First-principles data

Task: estimate the transition-state theory on optB88-vdW//r2SCAN+rVV10 (no better than guessing on published processes) result for the initial uptake of (cyclopentadienyl)trimethoxohafnium after the inhibitor acetylacetone (enol) (100 Pa; a layer with a one-molecule gap in each cell wherever it stays) on clean W(110) vs. amorphous SiO2 with 4.1 OH/nm² (precursor at 10 Pa) (remark: r2SCAN+rVV10 missed its lab check on sticking probabilities; first steps on ideal surfaces, not a film's selectivity; one patch of a glass that a learned potential made; the limits are for a further step that takes 1 s or no time; the slab has a lower form; this approach missed its lab check on selectivity; uptake on W(110) is rough).
Answer: lower limit of log10 r_uptake(W(110)) − log10 r_uptake(SiO2) at 150 °C -1.1 and upper limit of log10 of the uptake rate on W(110) over that on SiO2 at 150 °C 0.0